Computed values

When Co2Pt3Cu [P4/mmm] is calculated with DFT-r2SCAN, the formation energy is -0.2 eV atom⁻¹.

We ran DFT-r2SCAN on Pb₂HgY [P4/mmm] and found that its mean Bader charge on yttrium atoms is 1.59 e, its mean Bader charge on mercury atoms is -0.66 e and its mean Bader charge on lead atoms is -0.46 e.

We ran DFT-r2SCAN on Zn₃AuCa₄ [Pmm2] and found that its absorption cross section per unit volume of a small sphere in water from 400 to 700 nm is 43 μm²/μm³ and its absorption cross section per unit volume of a small sphere in water from 700 to 1350 nm is 4.4 μm²/μm³.

When CsNbO(SO4)2 [Pnma] is calculated with DFT-HSE06, the calculated lowest direct bandgap is 4.60 eV and the calculated energy gap including spin-orbit interaction is 4.59 eV.